First-principles data

optB86b-vdW on r2SCAN geometries predicts that Co(Si) in orthorhombic titanium silicide TiSi2 [Fddd, #70] (remark: not checked against measurements) has a dissolution energy of Co with elemental bulk Co and Si as reference states of 1.41 eV.